[r2SCAN] (0001) trigonal LaIr2O6 surface (No. 162) (remark: may be polar): E_surf = 1.1 J/m²
[r²SCAN+rVV10] KNaSO4 (P3m1), (10-10) surface (remark: perhaps lowered by a distortion): E_surf = 0.5 J/m²
[r2SCAN] (111) cubic barium fluoride surface: E_surf = 0.3 J/m²; vs measured: surface energy = 0.28 J/m² ((111) face, cleavage)
[r²SCAN+rVV10] (02-21) rhombohedral Hf2CuAl3 surface (No. 166): E_surf = 2.2 J/m²
[r²SCAN+rVV10] RbSnP (P63mc), (10-10) surface: E_surf = 0.5 J/m²
[r2SCAN] (114) tetragonal Cr5B3 surface (No. 140), no spin: E_surf = 3.7 J/m²
[r2SCAN] (100) orthorhombic MgP2 surface (No. 33): E_surf = 0.6 J/m²
[PBEsol] (11-22) hexagonal SrPd6Sn4 surface (No. 187): E_surf = 1.1 J/m²
[r2SCAN] (001) orthorhombic HfTa5Nb6 surface (No. 71): E_surf = 2.2 J/m²
[PBEsol] (310) antiperovskite Ti3InN surface: E_surf = 2.2 J/m²
[r2SCAN] (30-2) monoclinic Mg2Zn3Se5 surface (No. 5): E_surf = 0.5 J/m²
[r²SCAN+rVV10] Sn2P2S6 (P21/c), (10-2) surface: E_surf = 0.3 J/m²